Simulation summary

Hg2Pb5S4Se3 (R3m) was studied in r2SCAN, where its volume equals 26 Å³ per atom.

Within EAM (force field), WPdPt (Cmcm) (ε_biax = +3.6% in the (100) plane) is found to have a volume of 17 Å³ per atom.